First-principles data

Compound & Symmetry & System & Functional & Remark & Result \\
\hline
AuSn & P6/mmm, no. 191 & cell parameters taken from CuSn & MACE-MPA-0 (machine-learned potential) & - & lowest Γ-point phonon frequency excluding acoustic modes (imaginary reported as negative) -82.34 1/cm \\
plattnerite (O$_{2}$Pb) & - & (110) in-plane biaxial strain of +1.5%, no out-of-plane cell relaxation & GGA-PBEsol & - & lowest Γ-point phonon frequency excluding acoustic modes (imaginary reported as negative) 50.74 1/cm \\
GaInO$_{8}$Sb$_{2}$ & P$\bar{1}$, no. 2 & - & MACE-MPA-0 (machine-learned potential) & - & lowest Γ-point phonon frequency excluding acoustic modes (imaginary reported as negative) 110.3 1/cm \\
Bi$_{2}$SnZn & R3m, no. 160 & - & GGA-PBEsol & - & lowest Γ-point phonon frequency excluding acoustic modes (imaginary reported as negative) 23.61 1/cm \\
CrRuTa$_{2}$ & P4/mmm, no. 123 & - & HISS & - & lowest Γ-point phonon frequency excluding acoustic modes (imaginary reported as negative) 105.1 1/cm \\
BiCu$_{2}$LiS$_{4}$ & I$\bar{4}$2m, no. 121 & (001)-plane biaxial strain: +1.5% & r²SCAN & - & lowest Γ-point phonon frequency excluding acoustic modes (imaginary reported as negative) 71.20 1/cm \\
AuFORa & P4/nmm, no. 129 & - & PET-MAD-S 1.6 (machine-learned potential) & doubtful: it relaxed to a cell whose proportions differ from the given one's by over 8% & lowest Γ-point phonon frequency excluding acoustic modes (imaginary reported as negative) 23.04 1/cm \\
ISeY & Pmmn, no. 59 & cell parameters taken from YSI & r2SCAN+D3(BJ) & - & lowest Γ-point phonon frequency excluding acoustic modes (imaginary reported as negative) 38.54 1/cm \\
Ga$_{5}$In$_{2}$N$_{7}$ & R3m, no. 160 & - & GGA-PBEsol & - & lowest Γ-point phonon frequency excluding acoustic modes (imaginary reported as negative) 49.20 1/cm \\
MgAgCl3 & R-3 & +4.5% biaxial strain in the (0001) plane, other dimensions held & r2SCAN+D3(BJ)-ATM & - & lowest Γ-point phonon frequency excluding acoustic modes (imaginary reported as negative) 21.31 1/cm; mean electronic dielectric constant ε$_{∞}$ 3.105; mean long-wavelength refractive index 1.762; linear birefringence (e-ray index minus o-ray index) -0.105 \\
AlAs$_{5}$B$_{4}$ & R3m, no. 160 & - & GGA-PBEsol & - & lowest Γ-point phonon frequency excluding acoustic modes (imaginary reported as negative) 61.58 1/cm \\
CNTaTi & P$\bar{6}$m2, no. 187 & - & GGA-PBEsol & - & lowest Γ-point phonon frequency excluding acoustic modes (imaginary reported as negative) 50.16 1/cm \\
K$_{2}$P$_{2}$Pt & Cmcm, no. 63 & - & r²SCAN & - & lowest Γ-point phonon frequency excluding acoustic modes (imaginary reported as negative) 28.82 1/cm \\
LiO$_{6}$Pb$_{2}$Sc & R3, no. 146 & -0.8% uniaxial deformation along [11$\bar{2}$0] & GGA-PBEsol & - & lowest Γ-point phonon frequency excluding acoustic modes (imaginary reported as negative) 118.3 1/cm \\
BiLiOSr$_{2}$ & P4/mmm, no. 123 & - & GGA-PBEsol & - & lowest Γ-point phonon frequency excluding acoustic modes (imaginary reported as negative) -168.4 1/cm \\
F$_{6}$InKNaRb & F$\bar{4}$3m, no. 216 & - & HSE & - & lowest Γ-point phonon frequency excluding acoustic modes (imaginary reported as negative) -57.04 1/cm \\